Simulation summary

When the Mg-O pair (Mg_C–O_C) in cubic C (Fd-3m) (charge 0, spin 1, about Cs symmetry, nucleus: C with 3 C at 1.48 to 1.51 Å and 1 Mg at 1.83 Å, 3.23 Å from the atom with the most spin, mean of 2 alike) is calculated with PBEsol on HSE06 geometries (remark: the ground state is unsure), the A_iso(¹³C) is 7.05 MHz, the b(¹³C) (where A∥ = a + 2b) is 7.57 MHz and the N↑ − N↓ in the atom's Voronoi cell is 0.123 electrons.